First-principles data

GaN, Hg atom occupying a Ga lattice site (HgGa), spin-polarized, total moment 1 μB at charge state 0 and 0 μB at charge state -1; HSE06 hybrid DFT (remark: such barriers missed their lab check, and real ones can be far lower); classical capture barrier from the configuration-coordinate curves (electron capture at charge 0) 1.85 eV; Marcus capture barrier (hole capture at charge -1) 0.06 eV
Si, interstitial B (B(i)), spin-polarized, total moment 0 μB at charge state +1 and 1 μB at charge state 0; HSE06 hybrid DFT (remark: one charge is never the lowest (negative U); the carrier changes its orbital on the way; from an extrapolated curve; such barriers missed their lab check, and real ones can be far lower); classical capture barrier from the configuration-coordinate curves (electron capture at charge +1) 0.15 eV; Marcus capture barrier (electron capture at charge +1) 0.10 eV; Marcus capture barrier (hole capture at charge 0) 0.03 eV
quartz (SiO2) [P3221], interstitial Cu (Cu(i)), spin-polarized, total moment 0 μB at charge state +1 and 1 μB at charge state 0; HSE06 hybrid DFT (remark: one charge is never the lowest (negative U); one vibration describes it poorly; from an extrapolated curve; such barriers missed their lab check, and real ones can be far lower); classical capture barrier from the configuration-coordinate curves (electron capture at charge +1) 0.05 eV; Marcus capture barrier (electron capture at charge +1) 0.11 eV; Marcus capture barrier (hole capture at charge 0) 1.83 eV
beta-Si3N4, P atom occupying a Si lattice site neighboring interstitial H (P(Si)–H(i)), spin-polarized, total moment 1 μB at charge state +1 and 0 μB at charge state 0; HSE06 hybrid DFT (remark: it has rearranged away from the named sites; one charge is never the lowest (negative U); from an extrapolated curve; such barriers missed their lab check, and real ones can be far lower); classical capture barrier from the configuration-coordinate curves (hole capture at charge 0) 0.01 eV
monoclinic HfO2, Na atom occupying a Hf lattice site (NaHf), spin-polarized, total moment 0 μB at charge state -1 and 1 μB at charge state -2; DD-r²SCAN (remark: one charge is never the lowest (negative U); the carrier changes its orbital on the way; one vibration describes it poorly; from an extrapolated curve; such barriers missed their lab check, and real ones can be far lower); classical capture barrier from the configuration-coordinate curves (electron capture at charge -1) 0.02 eV; Marcus capture barrier (electron capture at charge -1) 0.04 eV
GaP, Ru atom occupying a Ga lattice site (RuGa), spin-polarized, total moment 1 μB at charge state 0 and 2 μB at charge state -1; r2SCAN meta-GGA (remark: the spin is unsure; from an extrapolated curve; such barriers missed their lab check, and real ones can be far lower); classical capture barrier from the configuration-coordinate curves (electron capture at charge 0) 0.39 eV; classical capture barrier from the configuration-coordinate curves (hole capture at charge -1) 1.68 eV
ordered Hf0.5Zr0.5O2 [Pc], Pt atom occupying a Hf lattice site (PtHf), μ_tot(q = -1) = 1 μB, μ_tot(q = -2) = 0 μB, q = -1 in a metastable atomic configuration; HISS (remark: the host also self-traps holes; from an extrapolated curve; such barriers missed their lab check, and real ones can be far lower); classical capture barrier from the configuration-coordinate curves (hole capture at charge -2) 0.57 eV
4H-SiC, Os atom occupying a Si lattice site (OsSi), Si(k) site, total magnetization 2 μ_B (q = +2) and 1 μ_B (q = +1); HISS (remark: such barriers missed their lab check, and real ones can be far lower); classical capture barrier from the configuration-coordinate curves (hole capture at charge +1) 0.03 eV; Marcus capture barrier (hole capture at charge +1) 0.03 eV
hexagonal La2O3 [P-3m1], Mn atom occupying a La lattice site (MnLa), μ_tot(q = +1) = 3 μB, μ_tot(q = 0) = 4 μB, q = +1 in a metastable atomic configuration; r2SCAN meta-GGA (remark: one charge is never the lowest (negative U); may be a broken-symmetry spin state; one vibration describes it poorly; such barriers missed their lab check, and real ones can be far lower); classical capture barrier from the configuration-coordinate curves (electron capture at charge +1) 0.71 eV
Ge, C-vacancy complex (CGe–VGe), spin-polarized, total moment 2 μB at charge state -2 and 1 μB at charge state -3; HISS (remark: the spin is unsure; from an extrapolated curve; such barriers missed their lab check, and real ones can be far lower); classical capture barrier from the configuration-coordinate curves (electron capture at charge -2) 0.01 eV
monoclinic Ga2O3, C atom occupying an O lattice site (CO), O site with 3 Ga ligands, mean bond length 1.87 Å, net spin moment 1 μB when the charge is +5 and 0 μB when it is +4; r2SCAN meta-GGA (remark: it has rearranged away from the named sites; the same atoms are lower as another defect; an unsure charge correction; one vibration describes it poorly; one charge would lose its carrier to a band; such barriers missed their lab check, and real ones can be far lower); classical capture barrier from the configuration-coordinate curves (electron capture at charge +5) 1.04 eV
rutile TiO2 [P42/mnm], Ag on Ti's site, net spin 0 μB at charge -1 and 1 μB at charge -2, in a metastable form at charge -2; DD-r²SCAN (remark: the spin is unsure; a lower electronic state was found; depends on the cell's size; the host also self-traps holes; such barriers missed their lab check, and real ones can be far lower); classical capture barrier from the configuration-coordinate curves (hole capture at charge -2) 0.03 eV; Marcus capture barrier (hole capture at charge -2) 0.01 eV